Computed values

PBE gives a neutral N vacancy (V(N)) (site 2 of 2) in beta-Sn₃N₄ [P6₃/m, no. 176] (28-atom cell) an average outward displacement of the defect's nearest neighbors of -0.097 Å and a greatest distance moved by any host atom of 0.149 Å.
r2SCAN gives a neutral Sc vacancy (site 2 of 3) in Sc3AlN4 [C2/m] (48-atom cell) an average outward displacement of the defect's nearest neighbors of 0.113 Å and a greatest distance moved by any host atom of 0.143 Å.
PBE predicts that a neutral Zr vacancy in CdZrSb2 [P3m1] (36-atom cell) has an average outward displacement of the defect's nearest neighbors of -0.034 Å and a greatest distance moved by any host atom of 0.192 Å.
PBEsol gives a neutral In vacancy (next to 1 As and 3 P) in In3P2As [P3m1] (24-atom cell) an average outward displacement of the defect's nearest neighbors of -0.284 Å and a greatest distance moved by any host atom of 0.505 Å.
PBEsol gives neutral In on the Sb site (In(Sb)) (next to 3 Al and 1 In) in InAl₂Sb₃ [P3m1, no. 156] (24-atom cell) an average outward displacement of the defect's nearest neighbors of 0.000 Å and a greatest distance moved by any host atom of 0.114 Å.
PBE+D3(BJ) predicts that a neutral Al vacancy (V(Al)) (site 1 of 3) in Ga₅Al₃Se₆S₂ [P3m1, no. 156] (48-atom cell) has an average outward displacement of the defect's nearest neighbors of 0.031 Å and a greatest distance moved by any host atom of 0.767 Å.
PBEsol gives neutral Ga on the Sb site (Ga(Sb)) in GaSb [P3m1, no. 156] (36-atom cell) an average outward displacement of the defect's nearest neighbors of -0.170 Å and a greatest distance moved by any host atom of 0.176 Å.
PBE predicts that a neutral Ge vacancy (V(Ge)) in MgGeO₃ [R32, no. 155] (40-atom cell) has an average outward displacement of the defect's nearest neighbors of 0.209 Å and a greatest distance moved by any host atom of 0.245 Å.
PBEsol predicts that a neutral Si vacancy (V(Si)) in willemite-II Si₃N₄ [I4̄3d, no. 220] (28-atom cell) has an average outward displacement of the defect's nearest neighbors of 0.121 Å and a greatest distance moved by any host atom of 0.158 Å.
PBE predicts that a neutral Al vacancy (site 7 of 7) in Ti4NiAl11 [P4mm] (32-atom cell) has an average outward displacement of the defect's nearest neighbors of -0.031 Å and a greatest distance moved by any host atom of 0.077 Å.
LDA predicts that a neutral In vacancy (V(In)) (site 1 of 4) in In₄GaAlAs₆ [P1, no. 1] (36-atom cell) has an average outward displacement of the defect's nearest neighbors of -0.409 Å and a greatest distance moved by any host atom of 0.462 Å.
rev-vdW-DF2 predicts that a neutral W-on-Te antisite (next to 3 W) in NbWTe4 [P-6m2] (24-atom cell) has an average outward displacement of the defect's nearest neighbors of -0.280 Å and a greatest distance moved by any host atom of 0.285 Å.